DFT results

Within r2SCAN+rVV10, InMe3 adsorbed on hydroxylated monoclinic HfO2(-111), with 2.3 terminal OH, 2.3 bridging OH and 2.3 H2O per nm² (not dissociated, surface concentration 0.76E14 cm-2) (remark: a bond of the surface opens) is found to have a shortest In(adsorbate)-O(surface) bond length of 2.27 angstrom and a largest Δd(In-C) on adsorption of 0.050 angstrom.
Within r2SCAN+rVV10, the CsCl-type NiAl(110) / one sheet of 2H-TaS2 / CsCl-type NiAl(110) junction (listed from the bottom up, matched at 4:5:4 surface cells, strained by up to 1.4%, each crystal's close-packed rows turned from the last one's by 25° then 25°, taking the sheet's zigzag rows) (remark: an idealized interface) is found to have an interlayer spacing (between the lower NiAl and the 2H-TaS2) of 2.27 Å, a shortest Al-S distance (between the lower NiAl and the 2H-TaS2) of 2.51 Å, a shortest Al-Ta distance (between the lower NiAl and the 2H-TaS2) of 3.81 Å and a shortest Ni-S distance (between the lower NiAl and the 2H-TaS2) of 2.23 Å.
the gas-phase dissociative electron attachment e⁻ + MeOCH2CH2OMe → CH3OCH2CH2⁻ (as loosely held pieces) + OCH3 (parent molecule: 1,2-dimethoxyethane) was studied in PBE0-D3(BJ)//ωB97X-D3(BJ) (remark: not checked against measurements), where its 0 K thermochemical limit for the reaction equals 2.49 eV.
An O atom (bonded to 3 In; 3.41 Å from the defect) at an O vacancy holding two H (charge 0; as two H on metals; the missing O was bonded to 2 Ga and 1 Zn; nearest metals Ga at 1.9 Å, Zn at 2.1 Å, Ga at 2.5 Å, Ga at 3.1 Å and Zn at 3.4 Å) in am-InGaZnO4 was studied in LAK on r2SCAN geometries (remark: such values missed their lab check; a learned potential made the glass), where its ¹⁷O quadrupole coupling C_Q (eQV_zz/h) equals 4.27 MHz.
gaseous SiMe2(iBu) (name: isobutyldimethylsilicon) was studied in PBE0-D3(BJ)//ωB97X-D3(BJ) (remark: not checked against measurements), where its vertical IP equals 7.07 eV, its adiabatic ionization energy equals 5.96 eV, its electron affinity at the fixed neutral geometry equals 0.22 eV and its negative-ion vertical detachment energy equals 1.35 eV.
The initial uptake of bis(ethylcyclopentadienyl)ruthenium after the inhibitor 1-hexyne (100 Pa; a layer with a one-molecule gap in each cell wherever it stays) on bare Ru(0001) versus amorphous Si3N4 with 4.3 NH2 and 4.3 NH per nm² (precursor at 10 Pa) was studied in transition-state theory on rev-vdW-DF2//r2SCAN+rVV10 (no better than guessing on published processes) (remark: this method missed its lab check on sticking probabilities; first steps on ideal surfaces, not a film's selectivity; one patch of a glass that a learned potential made; the slab has a lower form; this approach missed its lab check on selectivity; uptake on Ru(0001) is rough; uptake on Si3N4 is rough), where its log10 of the uptake selectivity for Ru(0001) over Si3N4 (ratio of rates) at 150 °C equals -6.5, its log10 of the uptake selectivity for Ru(0001) over Si3N4 (ratio of rates) at 250 °C equals -5.3 and its log10 of the uptake selectivity for Ru(0001) over Si3N4 (ratio of rates) at 350 °C equals -4.5.
Within rev-vdW-DF2 on r2SCAN+rVV10 geometries, the reaction Al-N + H2 → Al-H + H-N of one molecule with one Al-N bond in AlN in non-crystalline form (at one 2.06 Å bond picked as typical, with the attacked Al bonded to 4 N, and the leaving N to 5 Al at angles of 90°, 96°, 110° and 154° to the bond) (remark: the same calculation in r2SCAN+rVV10 missed its lab check on reaction energies; a learned potential made the glass; other bonds change too; the search is unsure in glasses with a metal; the molecule falls apart with no barrier; includes a lasting rearrangement of the glass) is found to have a reaction energy relative to the gas-phase molecule and the pristine glass (negative = exothermic) of 1.59 eV.
Within LC-ωPBE-D3(BJ)/SMD//B3LYP-D4, the aqueous reaction HF + SiH2(NH2)(NHSiH3) → SiH2F(NH2) + SiH3(NH2) (undissociated molecules at 1 mol/L in pure water, no explicit solvent) (remark: checked against only a few measurements; the continuum hydrates HF too weakly) is found to have a free energy of reaction ΔGr (T = 25 °C) of -75.0 kJ mol⁻¹.
the short-circuited Mo(110)/Pca2_1-Hf0.5Zr0.5O2(001)/Mo(110) heterostructure (8 cation planes thick, ordered alloy, bcc Mo strained to fit the film, abrupt single-domain model, polarization counted from cubic fluorite, with 1/2 O removed for each outermost cation at its top interface, at the top electrode) was studied in LDA on r2SCAN+rVV10 geometries (remark: the same calculation in r2SCAN+rVV10 missed its lab check; includes any change in the interface's bonding), where its change in the interfacial barrier EC − EF on ferroelectric switching (P away from minus toward the electrode) equals 0.45 eV.
W-doped InGaZnO4 (R3m, 25% of Ga sites substituted, 3.1×10²¹ cm⁻³) (crystalline, Ga and Zn in distinct layers, ordered neutral dopants, lattice constants fixed at pristine r2SCAN values, dopant site symmetry m, SOC neglected) was studied in HSE06 on r2SCAN geometries (remark: not checked against measurements; another form is close in energy, and other methods may prefer it; dopant states pin the Fermi level, so the carrier count is an estimate), where its change in VBM energy due to doping, with the host atom cores as reference equals -0.071 eV, its Bloch spectral weight of the VB edge equals 92 %, its proportion of the VBM wavefunction residing on W equals 1.0 %, its minority-minus-majority spin splitting of the valence band maximum (VBM) equals 0.074 eV, its ΔEC on doping (host-core aligned) equals -0.244 eV and its unfolded spectral weight of the conduction band minimum equals 61 %.
Within r2SCAN+rVV10, ferroelectric orthorhombic (Pca2_1) HfO2 with 6.25% uncompensated oxygen vacancies (per O site) (unstrained Hf32O60 supercell) is found to have a Z*(Hf), mean of 5.04 e and a Z*(O), mean of -2.69 e.
The reaction Mo(C6H6)2 → Mo(C6H6)* + C6H6 at a full inhibitor layer of (dimethylamino)trimethylsilane (bound by SiMe3(NMe2) + H* → SiC3H9* + C2H7N; 2.7 per nm²), less one molecule per cell, on non-crystalline Al2O3 with 7.2 surface OH groups per square nanometer (1.11 nm² supercell, gas pressure 10 Pa) was studied in transition-state theory on optB88-vdW//r2SCAN+rVV10 (remark: not checked against measurements; a structure isn't fully relaxed; from a constrained structure, not a true saddle; one patch of a glass that a learned potential made; the slab has a lower form; the true top may be higher; with estimated vibrations), where its log10 of the reactive sticking coefficient at 250 °C equals -12.2.
Within optB88-vdW//rev-vdW-DF2, the surface reaction between Al(CH3)3* and RhF6* giving Al(CH3)3F* and RhF5* on rhodium (111) (remark: the same calculation in rev-vdW-DF2 missed its lab check; a lower minimum lies just before the saddle; only an estimate, as no saddle converged; further bonds break past the saddle; the top lies below the separated reactants or products) is found to have a transition-state energy relative to the separately adsorbed reactants of -0.31 eV.
Interstitial H (H_i) in sinoite (Si2N2O) (total magnetization (μB): 0 for q = +1, 1 for q = 0) was studied in hybrid DFT (HSE06) (remark: a lower electronic state was found; one charge is never the lowest (negative U); one vibration describes it poorly; from an extrapolated curve; such values missed their lab check), where its mean number of phonons emitted (Huang–Rhys factor) on relaxing in charge state 0 from the charge +1 geometry equals 49.
Within harmonic transition-state theory on optB88-vdW//rev-vdW-DF2, the loss of one H atom from adsorbed CHNH2 to the Mo(321) surface, leaving CNH2* and H* (remark: the same calculation in rev-vdW-DF2 missed its lab check on barriers) is found to have a log₁₀ of the forward rate constant kf (s⁻¹) at 200 °C of 9.2, a log₁₀ of the forward rate constant kf (s⁻¹) at 300 °C of 9.9, a log₁₀ of the forward rate constant kf (s⁻¹) at 400 °C of 10.4 and a log10 of the reverse rate constant in s⁻¹ at 300 °C, per site at unit coverages of 3.0.
Within r2SCAN+rVV10 on rev-vdW-DF2 geometries, an ordered monolayer of the phosphonic acid C6H7O3P (R-PO(OH)2 → RPO3H* + ½ H2, R = phenyl) on pristine (100) face of TiN (packing density 3.2 molecules/nm², 2 per supercell) (remark: not checked against measurements) is found to have a SAM formation energy per molecule vs the unfunctionalized surface and gas-phase precursor (negative if exothermic) of -3.62 eV and a surface work function prior to functionalisation of 2.79 eV.
Within DFT (PBEsol), S substituting for Ti at the (131) twin boundary in C54 TiSi2 (1.37 solute atoms per nm², with a the shortest axis and c the longest) (remark: not checked against measurements) is found to have a segregation energy relative to the equivalent site in bulk TiSi2 (negative if bound), most stable site of -0.99 eV.
Within HSE06 on r2SCAN geometries, an O atom (neighbours Ga at 1.92 Å (which has 4 O), Zn at 2.16 Å (5 O), In at 2.24 Å (6 O), In at 2.28 Å (6 O); 2.48 Å from the defect) at interstitial H (charge 0; as H on metal; nearest metals Zn at 1.7 Å, In at 2.7 Å, In at 2.9 Å, Zn at 2.9 Å and In at 3.5 Å) in amorphous 5:1:3 indium-gallium-zinc oxide (remark: a learned potential made the glass; the structure isn't a minimum in HSE06; this form is never the stable one in HSE06) is found to have a Ns↑ − Ns↓ in the atom's PAW sphere of 0.006 electrons and a spin-up minus spin-down p occupancy of the atom's PAW sphere of 0.071 electrons.
Within HSE06 on r2SCAN geometries, an O atom (bonded to 2 In and 2 Zn; 2.96 Å from the defect) at an O vacancy holding two H (charge 0; as two H on metals; the missing O was bonded to 1 In, 1 Ga and 2 Zn; nearest metals Ga at 1.9 Å, Zn at 2.1 Å, Zn at 2.1 Å, In at 2.4 Å and Zn at 3.3 Å) in amorphous 2:1:3 indium-gallium-zinc oxide (remark: such values missed their lab check; a learned potential made the glass) is found to have a ¹⁷O quadrupole coupling C_Q (eQV_zz/h) of 5.83 MHz.
Within r2SCAN molecular dynamics, the magnesium recoil atom in MgO (Fm-3m, No. 225) (PKA bonded to 6 O, 184-atom supercell, T = 0 K, recoil about 3° off [110] and 43° from the direction to a bonded neighbor, impact parameter 0.1 Å with the Mg atom 3.0 Å ahead) (remark: this method missed its lab check in oxides; the damage is inferred, as a replacement chain ran right across the periodic cell; from the kinematics of one head-on collision with a free atom) is found to have a minimum xenon ion kinetic energy to reach the recoil threshold for any stable defect of 64.9 eV and a minimum electron kinetic energy to reach the recoil threshold for any residual lattice damage of 294 keV.
A Cl atom (in Cl3Mo; bonded to Mo, and to 2 Ru of the surface) of the adsorbed product of the step MoCl4* → MoCl3* + Cl* (earlier: MoCl5 dissociates at its bond to Cl) on adsorbate-free Ru (0001) facet (θ = 0.99 nm⁻²) was studied in r2SCAN ΔSCF on r2SCAN+rVV10 geometries (remark: its lab check passed, but had no case like this; the product may have lower forms), where its Cl 2p3/2 BE (vs. EF, one-point calibration to experiment) equals 198.71 eV.
Within DFT (PBEsol), antipolar orthorhombic (Pbca) HfO2 with uncompensated vacancies on 1.56% of the O sites (clamped to the polar phase's (111) plane at +2% biaxial strain, in its own lowest orientation, Hf32O63 cell) (remark: not checked against measurements) is found to have an energy difference from the polar Pca2_1 film, E − E_film(Pca2_1) of -7.7 meV per formula unit.
Within DFT (PBEsol), O atoms randomly occupying interstitial sites in CuAl2 (I4/mcm, No. 140) (concentration of 6.2 per 100 host sites) is found to have a typical nearest-neighbor distance d(O–O) of 4.70 angstrom, a typical separation of O from its nearest Cu neighbour of 3.09 angstrom, a typical separation of O from its nearest Al neighbour of 1.89 angstrom, a typical nearest-neighbor distance d(Cu–Cu) of 2.38 angstrom, a typical separation of Cu from its nearest Al neighbour of 2.52 angstrom and a typical nearest-neighbor distance d(Al–Al) of 2.70 angstrom.
The reaction aniline → NHPh* + H* (by N-H scission) on bare (110) face of copper (A = 1.08 nm² per cell) was studied in optB88-vdW//r2SCAN+rVV10 (remark: r2SCAN+rVV10 missed its lab check on barriers), where its Ea from the adsorbed state equals 1.33 eV and its apparent activation energy relative to the separated reactants equals 0.10 eV.
an isolated pair of neutral Se and Hf atoms (lowest electronic state found) was studied in scalar-relativistic r2SCAN, where its energy of the HOMO with the atoms 0.35 Å apart equals -5.63 eV, its energy of the HOMO with the atoms 0.4 Å apart equals -4.90 eV, its energy of the HOMO with the atoms 0.45 Å apart equals -4.68 eV, its energy of the HOMO with the atoms 0.5 Å apart equals -4.71 eV, its energy of the HOMO with the atoms 0.6 Å apart equals -6.33 eV and its energy of the HOMO with the atoms 0.7 Å apart equals -4.65 eV.
W(CO)6 adsorption on Si(100)-2×1 with a single Cl on each atom of every dimer (not dissociated, surface concentration 0.85E14 cm-2) was studied in r2SCAN+rVV10 (remark: not checked against measurements), where its Ead (negative values indicate attraction to the surface) equals -0.34 eV.
Within PBE0-D3(BJ)//ωB97X-D3(BJ), Cu(NH2)(g) dissociating to Cu(g) and NH2(g) (remark: not checked against measurements) is found to have a bond cleavage energy at 0 K of 2.39 eV.
Within r2SCAN-D4//ωB97X-D3(BJ), gaseous TaCl2 (name: tantalum dichloride) (remark: not checked against measurements; a ground state's spin is unsure) is found to have a vertical IP of 8.08 eV, an adiabatic ionization energy of 7.70 eV, an electron affinity at the fixed neutral geometry of 1.18 eV, an adiabatic electron affinity of 1.20 eV and a negative-ion vertical detachment energy of 1.25 eV.
Within optB88-vdW on rev-vdW-DF2 geometries, an ordered monolayer of the amine C4H11N (R-NH2 → RNH2*, R = butyl) on adsorbate-free monoclinic ZrO2(-111) surface (packing density 4.51 molecules/nm², 2 per supercell) (remark: not checked against measurements) is found to have a SAM formation energy per molecule vs the unfunctionalized surface and gas-phase precursor (negative if exothermic) of -1.48 eV.
The initial uptake of bis(ethylcyclopentadienyl)ruthenium after the inhibitor acetylacetone (enol) (100 Pa; a layer with a one-molecule gap in each cell wherever it stays) on clean Ru(0001) vs. amorphous HfO2 with 6.7 OH/nm² (precursor pressure at the surface 10 Pa) was studied in transition-state theory on rev-vdW-DF2//r2SCAN+rVV10 (no better than guessing on published processes) (remark: this method missed its lab check on sticking probabilities; first steps on ideal surfaces, not a film's selectivity; one patch of a glass that a learned potential made; this approach missed its lab check on selectivity; uptake on HfO2 is rough; uptake on Ru(0001) may be too high), where its log10 of the uptake selectivity for Ru(0001) over HfO2 (ratio of rates) at 150 °C equals 34.7 and its log10 of the uptake selectivity for Ru(0001) over HfO2 (ratio of rates) at 250 °C equals 28.1.
The reaction O-H* + MoO2Cl2 → O-MoO2Cl* + HCl at a full inhibitor layer of pinacolborane (bound by HBpin + H* → BC6H12O2* + H2; 2.8 per nm²), less one molecule per cell, on non-crystalline SiO2 with 4.1 surface OH groups per square nanometer (A = 1.45 nm² per cell) was studied in HSE06-D3(BJ)//r2SCAN+rVV10 (remark: not checked against measurements; one patch of a glass that a learned potential made; the slab has a lower form), where its apparent activation energy relative to the separated reactants equals 0.04 eV, its Ea from the adsorbed state equals 0.81 eV, its reaction energy to the adsorbed products, relative to the separated reactants equals -0.28 eV and its reaction energy from the separated reactants to the separated products equals 0.13 eV.
PdCd (P4/mmm, No. 123) (r2SCAN lattice parameters and atomic positions) was studied in HSE06 + Boltzmann transport with a constant relaxation time (remark: the same calculation in r2SCAN missed its lab check on Hall coefficients for a constant mean free path; the mean Hall coefficient's sign depends on the scattering that is assumed), where its ordinary low-field Hall coefficient RH for B ∥ a at 295 K (negative for electrons) equals -0.493 ×10⁻¹⁰ m³/C, its low-field ordinary Hall coefficient RH at 295 K for B ∥ c equals 0.969 ×10⁻¹⁰ m³/C and its direction-averaged ordinary low-field Hall coefficient RH at 295 K (negative for electrons) equals -0.006 ×10⁻¹⁰ m³/C.